DFT results

1. YInN2 in Pna21: r2SCAN formation energy -0.91 eV/atom
2. Ni2PdO4 in P4/mmm: r²SCAN+U formation energy -0.61 eV/atom
3. Ce2In4GaBi in I4/mmm: r2SCAN formation energy -0.53 eV/atom
4. RbSnS2 in R-3m: r2SCAN formation energy -0.79 eV/atom
5. KLaGeS4 in P21: PBE formation energy -1.32 eV/atom
6. MnCoBe4 in P6_3mc: r2SCAN formation energy -0.30 eV/atom
7. LaNi12Be in Fm-3c: r²SCAN+rVV10 formation energy -0.13 eV/atom
8. NaGd2IrS2 in P-3m1: r2SCAN formation energy -1.51 eV/atom
9. RbBiF6 in R-3: HSE06 formation energy -2.26 eV/atom
10. CaSn2Cl6 in P3: optB86b-vdW formation energy -1.67 eV/atom
11. NaBe4N3 in P4/mmm: r2SCAN formation energy -0.97 eV/atom
12. KH3PO4Cl in P3: r2SCAN formation energy -1.71 eV/atom
13. Nb3Cu2As4 in R3m: r2SCAN formation energy -0.47 eV/atom
14. RbAgS in Cmcm: PBE formation energy -0.71 eV/atom
15. RuOF in Pmn21: r2SCAN formation energy -1.39 eV/atom
16. Ba3Si2B6O16 in P-1: r2SCAN formation energy -2.97 eV/atom
17. Rb2NiP2 in I4/mmm: r2SCAN formation energy -0.39 eV/atom
18. Cu2Mg3O4Cl2 in I4/mmm: r2SCAN formation energy -1.62 eV/atom
19. CsHg2 in Imma: r²SCAN+rVV10 formation energy -0.28 eV/atom
20. Ni3Bi2Te2 in R-3c: r2SCAN formation energy 0.03 eV/atom
21. K3VS4 in I-43m: r2SCAN formation energy -1.34 eV/atom
22. γ-Li2BeSiO4: r2SCAN formation energy -2.82 eV/atom
23. Ag3NiCl8 in R-3: r²SCAN+U formation energy -0.62 eV/atom
24. YMnB4 in Pbam: r2SCAN formation energy -0.66 eV/atom
25. GdY2H4 in P3m1: r2SCAN formation energy -0.64 eV/atom
26. CsAgCu2Se2 in P-31m: PBE formation energy -0.47 eV/atom
27. YThB8 in Cmmm: r2SCAN formation energy -0.65 eV/atom
28. Ta2ReAl in Fm-3m: r2SCAN formation energy -0.16 eV/atom
29. HfClF3 in Fmmm: r²SCAN+rVV10 formation energy -3.53 eV/atom
30. MnReCl6 in P-31m: r²SCAN+U formation energy -1.12 eV/atom
31. KPt4Sn2 in I4/mcm: PBE formation energy -0.36 eV/atom
32. Mg2MoO4 in Cmmm: r²SCAN+U formation energy -2.48 eV/atom